C4H20B4Cl2N2O6 [P-1], +1.6% uniaxial strain parallel to [010] | rVV10 | energy relative to the unstrained cell 0.136 meV/atom | uniaxial stress, positive in tension 0.287 GPa
Cu4AgAl5 [P4/mmm], +1.2% uniaxial strain along [110] | PET-OMAD-S (machine-learned potential) | energy relative to the unstrained cell 1.079 meV/atom | uniaxial stress, positive in tension 1.840 GPa
MoWPt4 [C2/m], -1.6% biaxial strain in the (100) plane | PET-MAD-S 1.6 (machine-learned potential) | energy relative to the unstrained cell 14.29 meV/atom | mean in-plane stress, positive in tension -9.684 GPa
21H-SiC [P3m1], +3% biaxial strain in the (0001) plane, other dimensions held | DFT (r2SCAN) | energy relative to the unstrained cell 34.15 meV/atom | mean in-plane stress, positive in tension 16.51 GPa
CBrN [Pmmn], +1.6% equibiaxial strain in (010) | r²SCAN+D3(BJ) | energy relative to the unstrained cell 1.137 meV/atom | mean in-plane stress, positive in tension 0.485 GPa
NbPd6Cu [Amm2], +2% biaxial strain in the (010) plane | PET-OMAD-S (machine-learned potential) | energy relative to the unstrained cell 11.45 meV/atom | mean in-plane stress, positive in tension 6.212 GPa
Ti3Al (trititanium aluminide) [P6_3/mmc], -2.4% equibiaxial strain in (10-10) | HISS | energy relative to the unstrained cell 12.27 meV/atom | mean in-plane stress, positive in tension -6.101 GPa
RuTi2O6 [P312], -1.5% equibiaxial strain in (0001) | PET-OMat-S (machine-learned potential) | energy relative to the unstrained cell 4.606 meV/atom | mean in-plane stress, positive in tension -4.649 GPa
Fe5Si [P-3m1], -1% equibiaxial strain in (0001) | PET-OMat-S (machine-learned potential) | energy relative to the unstrained cell 2.854 meV/atom | mean in-plane stress, positive in tension -4.178 GPa
AlB2-type chromium diboride [P6/mmm], +3% equibiaxial strain in (0001) | PET-OMat-S (machine-learned potential) | energy relative to the unstrained cell 22.71 meV/atom | mean in-plane stress, positive in tension 15.70 GPa
pyrite-type SiN2, -2.4% uniaxial strain parallel to [001] | mBEEF | energy relative to the unstrained cell 10.87 meV/atom | uniaxial stress, positive in tension -19.35 GPa
Ga6NP5 [P3m1], -0.5% equibiaxial strain in (0001) | GFN1-xTB (tight binding) | energy relative to the unstrained cell 0.515 meV/atom | mean in-plane stress, positive in tension -0.793 GPa
MgGa2SSe3 [P1], -1% uniaxial strain parallel to [001] | DFT (PBEsol) | energy relative to the unstrained cell 0.421 meV/atom | uniaxial stress, positive in tension -0.508 GPa
Pt4Ni5 [I4/mmm], +1.6% biaxial strain in the (001) plane, other dimensions held | MEAM (force field) | energy relative to the unstrained cell 9.204 meV/atom | mean in-plane stress, positive in tension 6.907 GPa
AgCo4Ni3 [P3m1], -1.5% equibiaxial strain in (0001) | MACE-MPA-0 (machine-learned potential) | energy relative to the unstrained cell 6.833 meV/atom | mean in-plane stress, positive in tension -6.378 GPa
BaMgAu [P-62m], +3% [11-20] uniaxial strain, lateral dimensions fixed | DFT (r2SCAN) | energy relative to the unstrained cell -0.383 meV/atom | uniaxial stress, positive in tension 0.456 GPa